Calculated properties

Br2Cs2ITl (space group No. 139)
functional: r²SCAN+rVV10
formation energy per atom: -1.56 eV/atom

NbIrSe4 (space group Cm)
functional: r²SCAN+rVV10
formation energy per atom: -0.75 eV/atom

Nb3MoMn8 (space group P1)
functional: DFT (r2SCAN)
formation energy per atom: 0.00 eV/atom

Ag2Cu3F8 (space group No. 12)
functional: DFT (r2SCAN)
formation energy per atom: -1.57 eV/atom

metavariscite AlPO4·2H2O
functional: DFT (r2SCAN)
formation energy per atom: -1.97 eV/atom
expt.: AlPO4(H2O)2 (variscite, Pbca): formation enthalpy = -562.4 kcal/mol

AlH4K (space group No. 88)
functional: DFT (r2SCAN)
formation energy per atom: -0.27 eV/atom
expt.: AlH4K (Pnma): formation enthalpy = -183.7 kJ/mol (single crystal, 298 K)

AuMg2Pd6 (space group No. 136)
functional: DFT (r2SCAN)
formation energy per atom: -0.46 eV/atom

C2CuTi4 (space group No. 63)
functional: DFT (r2SCAN)
formation energy per atom: -0.64 eV/atom

AsHSi (space group No. 6)
functional: r²SCAN+rVV10
formation energy per atom: -0.05 eV/atom

CaMnOSe (space group Cmc21)
functional: DFT (r2SCAN)
formation energy per atom: -2.12 eV/atom

Al6Mg2Rh (space group No. 164)
functional: DFT (r2SCAN)
formation energy per atom: -0.24 eV/atom

BaInSb (space group No. 8)
functional: r²SCAN+rVV10
formation energy per atom: -0.85 eV/atom

V6W3Mo (space group P21/m)
functional: DFT (r2SCAN)
formation energy per atom: -0.08 eV/atom

BrClCu4I2 (space group No. 121)
functional: DFT (r2SCAN)
formation energy per atom: -0.30 eV/atom

Sc3PtCu2 (space group P-3m1)
functional: DFT (r2SCAN)
formation energy per atom: -0.65 eV/atom

Cd3Ga2Te6 (space group No. 5)
functional: r²SCAN+rVV10
formation energy per atom: -0.45 eV/atom

PtRh6 (space group No. 12)
functional: DFT (r2SCAN)
formation energy per atom: -0.01 eV/atom

Sc3HfIr2 (space group Pmc21)
functional: DFT (r2SCAN)
formation energy per atom: -0.81 eV/atom

Co3Fe4 (space group No. 8)
functional: DFT (r2SCAN)
formation energy per atom: -0.14 eV/atom

K5LaO4 (space group No. 71)
functional: DFT (r2SCAN)
formation energy per atom: -1.78 eV/atom

Ag3MoBr8 (space group C222)
functional: r²SCAN+U+rVV10
formation energy per atom: -0.51 eV/atom

EuUBr6 (space group C2/c)
functional: r²SCAN+rVV10
formation energy per atom: -1.87 eV/atom

Cr2FeMn3O24P6 (space group No. 1)
functional: r²SCAN+U
formation energy per atom: -2.28 eV/atom

LaN3Nb2 (space group No. 71)
functional: DFT (r2SCAN)
formation energy per atom: -1.40 eV/atom